{"formula": "CoFe3", "sg": "P4/mmm", "xc": "PW91", "density of states within about 0.2 eV of the Fermi level [states/eV per atom]": 0.521, "mean Fermi velocity [10⁵ m/s]": 3.890, "spin polarisation near the Fermi level [%]": -14.53, "largest spin moment on one atom [μB]": 2.590}